Calculated properties

α-Al2O3 (R-3c), S on O's site, charge +4, S relaxed off the site, like an interstitial beside a vacancy, no free-carrier scattering, averaged over directions / PBEsol (partly with r²SCAN force constants) + T-matrix and Boltzmann transport (remark: the same calculation in r2SCAN missed its lab check on dopants that give free carriers; the defect's scattering is probably a little low) / concentration of defects at which the phonon thermal conductivity at 300 K falls by 10% 1.4e+19 cm^-3 / concentration of defects at which the phonon thermal conductivity at 300 K falls by 50% 1.9e+20 cm^-3
Ga on Si's site near the interface of pseudomorphic Si0.75Ge0.25 on Si(001), 2.0 Å into the Si from interface 1, at a site bonded to 4 Si, Fermi level at the VBM of Si0.75Ge0.25, against α-Ga and Si / r2SCAN (remark: one site in one model; not checked against measurements) / formation energy (q = -1) 0.56 eV
reaction Cu(hfac)(cod)* → Cu(cod)* + hfac* on Al-terminated θ-CuAl2(001) precovered with 1.6 CH3CH(CH2)CH3 per nm², 1.83 nm² cell, cod: 1,5-cyclooctadiene, hfac: hexafluoroacetylacetonate / harmonic transition-state theory on RPBE//rev-vdW-DF2 (remark: the surface itself rearranges; an adsorbed state may be short-lived; it may split as it lands; the layer has a lower arrangement that the search missed; the layer rearranges into a lower form than its reference; no saddle was found on the path; may be too fast, as any rise to the separated fragments isn't counted) / log10(kf/s⁻¹) at 200 °C 13.0 / log10(kf/s⁻¹) at 300 °C 13.1 / log10(kf/s⁻¹) at 400 °C 13.1
wet-etch step in which aqueous HF₂⁻ breaks the Ti-O bond of the TiO₂ cluster model TiF₃-OTi(OH)₃, microsolvated by 3 extra waters, 1 mol/L etchant, metal binds the entering ligand first / ωB97M-V/SMD//B3LYP-D4 (remark: this method missed its lab check; includes the metal's uptake of water; the metal may hold too few waters; forms with a further bridge, which can be much lower, were left out) / electronic energy of the pre-reaction complex with respect to the separated reactants -121.9 kJ mol⁻¹ / E_elec rel. to isolated reactants (TS1, Ti-F formation/H transfer) -104.2 kJ mol⁻¹ / electronic energy of INT1 (scissile bond intact, new group other than water bound to the metal) relative to the isolated reactants -169.3 kJ mol⁻¹ / electronic energy, with respect to the isolated reactants, of the second intermediate with the bond unbroken and a new group other than H2O bound to the metal centre -190.0 kJ mol⁻¹
overall reaction Mo(PF₃)₆(g) + 2 N₂O(g) → Mo(s) + 2 POF₃(g) + 4 PF₃(g) + 2 N₂(g) / r²SCAN+rVV10//rev-vdW-DF2 (remark: this method missed its lab check, putting depositions too far uphill) / electronic reaction energy ΔEr -2.71 eV / reaction free energy ΔG(T = 200 °C, pi = 1 bar for each gas) -6.99 eV / reaction free energy ΔG(T = 300 °C, pi = 1 bar for each gas) -7.80 eV / reaction free energy ΔG(T = 400 °C, pi = 1 bar for each gas) -8.59 eV
HfZrO4 (Pc), Si on Hf's site next to a vacancy of O, on the O site with 2 Hf + 2 Zr neighbours at a mean 2.19 Å, net spin 1 μB at charge +1 and 0 μB at charge 0, in a metastable form at charge 0 / HISS (remark: one charge is never the lowest (negative U); the host also self-traps holes; such values missed their lab check) / vertical emission energy for recombination of a valence band hole with the defect in charge state 0 3.90 eV / vertical excitation energy from the VBM to the defect level, initial charge state +1 5.80 eV
amorphous Si₃N₄ with one added Fe atom, charge state q = 0, arithmetic mean over cells / PBEsol on r²SCAN geometries (remark: not checked against measurements; a learned potential made the glass; charge or spin leaves the guest in some cells; the guest binds to a flaw of the glass in some cells; a lower path may be missing) / ΔE‡ for 10 Å migration from the lowest-energy site 2.51 eV
PtAl₂ (platinum dialuminide) (Fm3̄m), CaF2-type, under uniaxial tensile stress along [211] / r2SCAN (remark: this method missed its lab check; in r2SCAN an instability sets in before the peak) / ideal strength in tension (first peak of the true stress vs. strain curve) 7.94 GPa / theoretical strength as a fraction of the modulus of elasticity E 0.064
non-crystalline Ga₂O₃, Ga atom (bonded to 5 O; 3.08 Å from the defect) at an O vacancy (charge +2; the missing O was bonded to 3 Ga; nearest metals Ga at 1.7 Å, Ga at 2.1 Å, Ga at 2.8 Å, Ga at 3.1 Å and Ga at 3.6 Å) / r2SCAN (remark: not checked against measurements; a learned potential made the glass; includes a lasting rearrangement of the glass; without the cell's charged background, about 0.2 eV higher per unit of positive charge; with the core hole its sign may differ) / Ga 1s XPS binding energy shift (initial-state approximation) referenced to the mean of all Ga sites in the defect-free film 0.34 eV / Ga 1s binding energy shift in the initial-state approximation, relative to the same atom without the defect 0.28 eV
amorphous In-Ga-Zn oxide (In:Ga:Zn = 4:1:1), O atom (bonded to 4 In and 1 Ga at 2.09 to 2.54 Å), defect-free, quenched sample 5 / r2SCAN (remark: such values missed their lab check; a learned potential made the glass) / ¹⁷O C_Q -2.07 MHz / asymmetry parameter of the nuclear quadrupole interaction 0.34
rocksalt magnesia, Pd(Mg), charge 0, spin 1, about Oh symmetry, nucleus: Mg with 6 O at 2.04 to 2.11 Å, 4.24 Å from the atom with the most spin, mean of 6 alike / HSE06 (remark: the isotropic part lacks core polarization) / ²⁵Mg HFC principal component Aii (smallest in magnitude) -1.51 MHz / ²⁵Mg principal hyperfine coupling constant of intermediate magnitude -1.51 MHz / ²⁵Mg principal hyperfine coupling constant of largest magnitude -2.23 MHz
amorphous In-Ga-Zn-O (In:Ga:Zn = 1:1:2), O atom (bonded to 1 Ga and 2 Zn; 3.93 Å from the defect) at interstitial H (charge +1; as a hydroxyl; nearest metals Ga at 2.4 Å, Zn at 2.5 Å, Ga at 2.7 Å, Zn at 2.8 Å and In at 2.9 Å) / r2SCAN (remark: such values missed their lab check; a learned potential made the glass) / ¹⁷O C_Q 5.38 MHz / asymmetry parameter of the nuclear quadrupole interaction 0.47
silicon dangling bond back-bonded to three oxygen atoms near the interface of SiO₂ with Si(001), 3.1 Å into the amorphous SiO2 from interface 1, total charge 0, reaction: Si-H + H2O → Si-OH + H2 / HSE06 (remark: one path at one site in one model; not checked against measurements) / initial state (IS) energy with the noninteracting neutral passivated defect and H₂O gas molecule as the reference -0.29 eV / transition-state energy ETS referenced to the isolated neutral passivated dangling bond and H₂O(g) 1.47 eV / E_final − [E(isolated neutral passivated site) + E(H₂O, gas)] -0.94 eV
cyclo[C(CH₂CH₃)(SiI)CHCHCHCH] species on mixed Ni/Si-terminated NiSi(010) (indexed in the b < a < c cell) / rev-vdW-DF2 (remark: some starts fell apart, so it may be short-lived) / intra-adsorbate C–Si bond length 1.99 Å / intra-adsorbate Si–I bond length 2.74 Å
2H-tungsten disulphide, Ta(W)-Hᵢ complex, 2H polytype, at the measured lattice, charge 0, C2v symmetry, atom: the defect's H, with 2 W and 1 Ta as neighbours / r2SCAN / highest single-atom vibrational wavenumber with all other atoms frozen 1625 1/cm / second-highest vibrational wavenumber from the single-atom partial Hessian (all other atoms frozen) 1596 1/cm / lowest vibrational wavenumber from the single-atom partial Hessian (all other atoms frozen) 763 1/cm
bimolecular gas-phase exchange Sn(CH₃)₄ + Si₂H₆ → SnH(CH₃)₃ + CH₃SiH₂SiH₃ / transition-state theory with Eckart tunneling on CCSD(T)//ωB97X-D3(BJ) (remark: not checked against measurements; its basis overbinds saddles with such heavy atoms, so the barrier is probably too low) / log₁₀[k∞(100 °C)/(cm³ molec⁻¹ s⁻¹)] -49.1 / log₁₀[k∞(200 °C)/(cm³ molec⁻¹ s⁻¹)] -41.7 / log₁₀[k∞(300 °C)/(cm³ molec⁻¹ s⁻¹)] -36.8 / log₁₀[k∞(400 °C)/(cm³ molec⁻¹ s⁻¹)] -33.4
h-boron nitride, Al(B)-Si(B) complex, at the measured lattice, charge 0, spin 1/2, about C1 symmetry, nucleus: N with 2 B at 1.43 to 1.44 Å and 1 Si at 1.71 Å, 1.71 Å from the atom with the most spin / HSE06 / ¹⁴N A-tensor eigenvalue of smallest magnitude 15.4 MHz / ¹⁴N A-tensor eigenvalue of intermediate magnitude 15.6 MHz / A(¹⁴N) principal value (largest in magnitude) 24.1 MHz / core-polarization contribution to the ¹⁴N isotropic hyperfine coupling constant -2.29 MHz
alpha-germanium, W(Ge), at the measured lattice, charge -1, spin 1/2, about D2d symmetry, nucleus: Ge with 4 Ge at 2.44 to 2.46 Å, 4.01 Å from the atom with the most spin, mean of 8 alike / DD-PBE0 on HSE06 geometries (remark: the isotropic part lacks core polarization) / isotropic component of the germanium-73 hyperfine tensor -1.89 MHz / ⁷³Ge anisotropic hf coupling A_aniso (A∥ = A_iso + 2A_aniso) -0.21 MHz
otherwise adsorbate-free GaAs(110) slab with an applied in-plane strain of +3.0%, reaction H* + H* → H2(g) (recombinative desorption) at two bonded surface atoms (Ga-H and As-H), 1.44 nm² supercell / transition-state theory on rev-vdW-DF2//r²SCAN+rVV10 (remark: r2SCAN+rVV10 missed its lab check on barriers; a higher saddle may lie on the way) / log10 of the rate coefficient for crossing the barrier, in s⁻¹, at 400 °C 3.8 / log10 of the rate coefficient for crossing the barrier, in s⁻¹, at 550 °C 5.5 / log10 of the rate coefficient for crossing the barrier, in s⁻¹, at 700 °C 6.7
gaseous Y(OH)(OEt)2, name: diethoxo(hydroxo)yttrium / binary-encounter-Bethe (BEB) theory on G0W0 levels//ωB97X-D3(BJ) (remark: not checked against measurements) / total electron ionization (EI) cross-section maximum 22.7 Å² / peak position of the electron-impact ionization cross section 79 eV
a single Sb adatom on Si(100)-(2×1), with one H on each dimer atom / r²SCAN+rVV10 / nearest-neighbour distance to Si at the preferred adsorption site 2.57 Å / elevation above the unadsorbed surface's outermost atom at the energetically lowest site 0.48 Å / net Bader charge at the lowest-energy adsorption site -0.06 e / Hirshfeld spin moment (absolute value) of the adsorbed atom at its global-minimum adsorption site 0.75 μ_B
gas-phase dissociative ionization e⁻ + Se(SMe)2 → Se(SMe) + SMe⁺ (rearranged) + 2 e⁻ / B2GP-PLYP-D3(BJ)//ωB97X-D3(BJ) (remark: not checked against measurements) / thermochemical threshold at 0 K 9.99 eV
amorphous In-Ga oxide (In:Ga = 1:5), O atom (bonded to 1 In and 2 Ga; 3.82 Å from the defect) at an O vacancy holding two H (charge +2; as one H on metal and a hydroxyl; the missing O was bonded to 1 In and 2 Ga; nearest metals Ga at 1.8 Å, Ga at 1.9 Å, In at 2.5 Å, Ga at 3.2 Å and Ga at 3.6 Å) / r2SCAN (remark: not checked against measurements; a learned potential made the glass; without the cell's charged background, about 0.2 eV higher per unit of positive charge; with the core hole its sign may differ) / O 1s XPS binding energy shift (initial-state approximation) referenced to the mean of all O sites in the defect-free film -0.34 eV / O 1s binding energy shift in the initial-state approximation, relative to the same atom without the defect 0.12 eV
wurtzite aluminum nitride, Ti(Al)-Zr(Al) complex, lowest-energy configuration for each charge state / DD-r²SCAN (remark: not checked against measurements) / algebraically smallest eigenvalue of Pij, the elastic dipole tensor, in the +1 charge state with EF at the valence-band edge (positive if the crystal expands) 13.9 eV / middle of the three eigenvalues of the elastic dipole P, charge state q = +1, Fermi level pinned at the VBM, P > 0 for expansion 18.7 eV / elastic dipole tensor, max. principal value (q = +1, EF at VBM, > 0 for expansion) 20.5 eV